{"compound": "amorphous InGaZnO4", "system": "In atom (bonded to 6 O; 3.95 Å from the defect) at an O vacancy holding one H (charge +1; as H on metal; the missing O was bonded to 2 Ga and 1 Zn; nearest metals Ga at 1.8 Å, Zn at 1.8 Å, Ga at 2.9 Å, Zn at 3.8 Å and Ga at 3.9 Å)", "method": "HSE06 on r2SCAN geometries", "remark": "such values missed their lab check, which had only other elements; a learned potential made the glass", "quadrupole coupling C_Q of ¹¹⁵In [MHz]": -270}